formula	space group	system	lab value	functional	remark	result
cubic TiWMn4	#216	-	-	MACE-MPA-0 (machine-learned potential)	-	aggregate compressional wave velocity V_P 5.374 km/s; polycrystalline shear wave velocity 2.522 km/s; θ_D^el 362.9 K
monoclinic CdClI	#11	+3.6% axial strain in the [001] direction	-	DFT-LDA	-	conduction-band effective mass 0.29 mₑ
RbK2Cu3Bi2	R-3m	-	-	DFT (PBEsol)	without LO-TO splitting	maximum zone-center phonon frequency (no LO-TO splitting) 222 cm^-1
tetragonal Mn2GeAl	#123	-	-	HSE03	-	calculated band gap 0.00 eV
orthorhombic Ga3Al4N3As4	#44	-	-	DFT (PBEsol)	-	calculated band gap 0.00 eV
trigonal CsGeO6Cl	#149	+0.8% axial strain in the [11-20] direction	-	r2SCAN0	-	calculated band gap 5.24 eV
scheelite SrWO4	-	-1.5% axial strain in the [110] direction	-	DD-RSH-CAM	-	calculated band gap 7.75 eV
Ag3AsS4	Pmn21	+6.75% shear strain between [100] and [010]	-	DFT (PBEsol)	doubtful	hole effective mass (harmonic mean over directions) 0.387 mₑ
hexagonal V3In	#194	-	-	HSE06 hybrid DFT	-	average volume per atom 15.3 Å³ per atom
rhombohedral Y2Fe17	#166	-	-	HSE06 hybrid DFT	doubtful: it includes the strain energy of another functional's geometry	formation enthalpy 0.15 eV per atom
cubic GeTiO3	#221	-	-	MACE-MPA-0 (machine-learned potential)	-	Voigt–Reuss–Hill shear modulus 59.94 GPa; Young's modulus (Voigt–Reuss–Hill average) 159.5 GPa; second-order elastic constant C11 271.9 GPa; second-order elastic constant C12 99.64 GPa; second-order elastic constant C44 46.85 GPa; ν (Hill average) 0.331
hexagonal Ti6IrGa2	#189	-	-	HSE06 hybrid DFT	-	average volume per atom 16.3 Å³ per atom
tetragonal YFe2CoC	#123	-	-	r2SCAN meta-GGA	doubtful: two programs disagree under PBEsol	magnetic moment per atom 1.18 μB per atom
trigonal Mo2CrTiN4	#164	-	-	HSE06 hybrid DFT	without LO-TO splitting	maximum zone-center phonon frequency (no LO-TO splitting) 621 cm^-1
tetragonal Ir2Si3	#116	-	-	N12	doubtful: it includes the strain energy of another functional's geometry	formation enthalpy -0.53 eV per atom
trigonal Sn3TeS3Se2	#156	-	-	optB88-vdW	-	mean density of states in a window of roughly ±0.2 eV centred on E_F 0.162 states/eV per atom
cubic CO2	#205	under 2 GPa	-	rVV10	-	conduction-band effective mass 0.73 mₑ
hexagonal BaNiO3	#186	ε_biax = +2.25% in the (0001) plane, all other strains zero	-	r2SCAN meta-GGA	-	calculated E_g (direct) 1.800 eV
trigonal CsK2F3	#164	-	-	DFT (PBEsol)	-	bulk modulus B_0 30 GPa
tetragonal CrFe2Ni5	#139	biaxially strained by -3% in the (001) plane	-	DFT-LDA	doubtful	magnetic moment per atom 0.61 μB per atom
orthorhombic Pt3Al5	#65	-	-	EAM (force field)	doubtful: it relaxed to a cell whose proportions differ from the given one's by over 8%	min. optical phonon freq. at Γ (imag. as negative) 69.59 cm^-1
hexagonal WAu5	#189	-	-	MN12-L	-	reflectance at 589 nm 50.02 %; index of refraction at 589 nm 3.625; imaginary part of the refractive index at 589 nm 2.760; index of refraction at 193 nm 1.380; imaginary part of the refractive index at 193 nm 2.044
orthorhombic PbS	#38	-	PbS (Fm-3m): formation enthalpy -100.4 kJ/mol (298 K)	r2SCAN meta-GGA	-	formation enthalpy -0.52 eV per atom
orthorhombic Co3GeSi	#63	moments aligned ferromagnetically	-	r2SCAN meta-GGA	-	magnetic moment per atom 0.32 μB per atom